First-principles data

r2SCAN meta-GGA gives the (101) surface of HfPd4Zn5 (space group P4/mmm) (9.1 Å film) a workfunction of 4.32 eV.

MS-B86bl predicts that a (110) film of LaNi3Zn2 (about 12 Å thick (on the ordered crystal's own axes), with Pt for the outermost Ni) has a workfunction of 3.80 eV.

r2SCAN meta-GGA predicts that CoNi2Cu2Al5(110) surface (space group P4mm, no. 99) (4.1 Å film) has a workfunction of 4.77 eV.

LDA+U predicts that inverse trirutile WV2O6(001) surface (17.2 Å film) (remark: doubtful: the cells may differ in a second way, such as a distortion that only some of them made, so their differences needn't come from the stated change) has a workfunction of 4.21 eV.

MS1 predicts that Ti3CuGa3(100) surface (space group C2/m, no. 12) (9.8 Å film) has a workfunction of 3.82 eV.

r2SCAN meta-GGA predicts that a (110)-oriented film of MnCoPtGa (about 8 Å thick) has a workfunction of 4.73 eV.

HSE06 hybrid DFT gives Hf2Co2In(100) surface (space group P4/mbm, no. 127) (3.5 Å film) a workfunction of 3.49 eV.

r2SCAN meta-GGA gives Y2ZrIr3(10-10) surface (space group P6_3/mmc, no. 194) (14.6 Å film) a workfunction of 3.46 eV.